Simulation summary

| compound | space group | system | method | remark | result |
|---|---|---|---|---|---|
| (CH3)2NNH2* → CH3N(CH2)NH2* + H* step on the (0001) facet of Ru precovered with 1.3 hfac per nm² | - | 1.59 nm² cell, hfac: hexafluoroacetylacetonate | rev-vdW-DF2 | - | C-H bond length in the transition state (breaking bond) 1.43 Å; transition-state imaginary-mode wavenumber with immobile slab atoms, sign dropped 898 1/cm; net Bader charge of the adsorbate at the transition state 0.17 e; zero-point energy correction to the forward activation energy -0.16 eV |
| 3C-GaP | - | substitutional silicon impurity at the phosphorus site, charge 0, spin 1/2, about Cs symmetry, nucleus: Ga with 1 Si at 2.36 Å and 3 P at 2.36 to 2.38 Å, 2.36 Å from the atom with the most spin | HSE06 | probably depends on the cell's size; sensitive to the k-mesh; rough, as it's sensitive to the k-mesh; the isotropic part lacks core polarization | isotropic hf interaction constant a of ⁶⁹Ga -39.2 MHz; ⁶⁹Ga anisotropic hyperfine parameter b (A∥ = a + 2b) -0.72 MHz |
| Si(100)-2×1 surface saturated with H–Si–Si–OH dimers, all oriented the same way within a row | - | O atom (in a molecule with no bond to the surface; bonded to C; accepting an H bond from O) of intact adsorbed EtCOOH, adsorbed at a surface density of 0.85 × 10¹⁴ per cm² | PBEsol ΔSCF on r2SCAN+rVV10 geometries | the surface is metastable, as it has a lower form; at best metastable, as a reacted form is lower | O 1s binding energy (referenced to the vacuum level of the adsorbate-free surface, calibrated to one measured line) 536.61 eV |
| diamond-cubic Ge | Fd-3m | Au on Ge's site, at the measured lattice, charge 0, spin 1/2, about Cs symmetry, nucleus: Ge with 4 Ge at 2.44 to 2.45 Å, 4.0 Å from the atom with the most spin, mean of 2 alike | r2SCAN on HSE06 geometries | sensitive to the k-mesh | integrated spin magnetization in the atom's Voronoi volume 0.017 electrons |
| OH on S's site in free-standing monolayer SnS (puckered) | - | - | r2SCAN+rVV10+SOC | such values missed their lab check | trap level E_t − E_v (+/−) 1.19 eV; trap depth E_c − E_t (+/−) 0.60 eV; vacuum-referenced (+1/-1) charge transition level -3.77 eV |
| dangling-bond C adatom (over second-layer C, Si3 backbonds) near N-treated SiO2/4H-SiC on the polar faces | - | 0.5 Å into the amorphous SiO2 from interface 1, the Si face, (0001), of 4H-SiC against nitrided SiO2, total charge 0, reaction: C-H → bare C + H in a nearby bond | RPBE | one path at one site in one model; the climb out of an intermediate well exceeds this barrier; more than one step, with one saddle converged; a lower spin state wasn't relaxed; the same calculation in HSE06 missed its lab check | reverse activation energy 0.40 eV |
| zinc-blende GaAs | F-43m | Mg on Ga's site next to O on As's site, in its lowest form at each charge | r²SCAN | - | ΔV_rel (q = -1, E_F = E_V) -12.7 Å3; Ω_rel for q = -1 with E_F at the conduction-band minimum -30.4 Å3; lower bound over defect orientations of the formation energy change per unit tensile biaxial strain in the (001) plane, charge -1, Fermi level at VBM 42 meV/%; biaxial strain coefficient of the defect formation energy ((001) plane, tensile positive), highest value over all orientations, charge state -1, Fermi energy at the valence-band edge 113 meV/%; strain derivative of the defect formation energy for uniaxial stress along [110] (tensile strain positive), charge state -1, E_F at the VBM, minimum over defect orientations -15 meV/%; strain coefficient of the formation energy (tension positive) for uniaxial loading along [110] with free lateral relaxation, most positive over orientations, charge -1, Fermi level at E_V 83 meV/% |
| clean α-Al2O3(0001) | - | surface O atom (bonded to 3 Al, and to B of the adsorbate; 0.1 Å above the adsorbate-free surface's top heavy atom) beside intact adsorbed BMe3, adsorbed at a surface density of 0.73 × 10¹⁴ per cm² | r2SCAN ΔSCF on r2SCAN+rVV10 geometries | its lab check passed, but had no case like this | O 1s binding energy (referenced to the vacuum level of the adsorbate-free surface, calibrated to one measured line) 536.43 eV; O 1s core-level shift with respect to the substrate line 1.09 eV; ΔBE_initial(O 1s) vs. substrate peak 1.02 eV; final-state contribution to the O 1s core-level shift relative to the substrate peak 0.07 eV |
| Y-doped anatase TiO2 with 2 Y substituting for Ti and 1 oxygen vacancy per 24 formula units | - | lowest-energy ordering sampled, stress-free Pm structure | r2SCAN+rVV10 | not checked against measurements | O character of the VBM 0.95; Ti character of the CBM 0.97 |
| 4H-SiC | P63mc | F on C's site next to Sc on Si's site, 4H polytype, charge -1, C1 symmetry | HSE06 at r2SCAN's lattice | - | F-Si bond distance at the defect site 1.608 Å |
| HfB2 | #191 | vacancy-assisted yttrium migration, occupying the Hf lattice site, associated with a missing Hf atom | r²SCAN | - | QTAIM charge of Y in the ground-state configuration 1.53 e; local magnetic moment on Y in the most stable configuration 0 μ_B; defect relaxation volume in the ground state 2.6 Å3; nearest yttrium-boron separation in the lowest-energy state 2.54 Å; nearest yttrium-hafnium separation in the lowest-energy state 3.14 Å |
| baddeleyite-type HfO2 | - | niobium-sulfur pair (Nb_Hf–S_O), charge 0, spin 1/2, on the O site with 3 Hf at a mean 2.08 Å, about C1 symmetry, nucleus: Nb with 6 O at 2.09 to 2.23 Å and 1 S at 2.31 Å, part of the defect and with the most spin | DD-PBE0 on HSE06 geometries | - | integrated spin magnetization in the atom's Voronoi volume 0.744 electrons |
| wurtzite AlN | P63mc | Ga on Al's site next to S on N's site, charge 0, spin 1/2, about Cs symmetry, nucleus: Al with 4 N at 1.89 to 1.92 Å, 2.64 Å from the atom with the most spin, mean of 2 alike | PBEsol on HSE06 geometries | - | integrated spin magnetization in the atom's Voronoi volume 0.063 electrons |
| isolated slab with 10 metal-atom layers built from bulk ferroelectric Pca21 Hf0.5Zr0.5O2 in the (111) orientation | - | polar axis: c, ordering: alternate Hf and Zr planes, adsorbates per 45 Å²: 1 OH⁻ on positive face, 1 H⁺ on negative face | LDA on r2SCAN+rVV10 geometries | not checked against measurements | E_surf (mean of both faces, relative to the crystal and free H2O at 0 K) 1.14 J/m^2; ΔE vs. bulk m-phase (P21/c) and free H2O at 0 K 204.5 meV per cation; total energy of the corresponding bulk phase relative to the bulk m-phase (P21/c) 43.3 meV per cation; energy of reaction of the pristine film with H2O, per charge pair formed on its faces (negative if exothermic) -3.432 eV |
| RuO2 | #136 | C bound to the O vacancy, nearest neighbors of C: 3 Ru | r²SCAN | run without spin, though r2SCAN would give the crystal moments | shortest C-Ru interatomic distance 1.82 Å; C–vacancy distance (vacancy on the nearest ideal O site) 0.12 Å |
| clean Mo(110) | - | one impact of a neutral 50 eV Ar atom, target at 0 K, bombarded at normal incidence, line of incidence 1.56 and 1.68 Å from two Mo atoms in the top surface plane, depth zero at the highest host atom, negative on the vacuum side | r2SCAN molecular dynamics | one trajectory, not a mean | projectile depth at 27.9 fs -0.05 Å; projectile depth at 34.2 fs 0.58 Å; projectile depth at 38.5 fs 0.86 Å; projectile depth at 48.8 fs 0.65 Å; projectile depth at 75.6 fs -0.58 Å; projectile depth at 111.1 fs -2.52 Å |